Computed values

- one Sr atom on suspended single-layer 1H-MoS2 with one O substituting for S on the upper side, at the transition state for passing through: r2SCAN+rVV10 distance of closest approach between Sr and S atoms 2.57 Å, energy cost of deforming the sheet 8.14 eV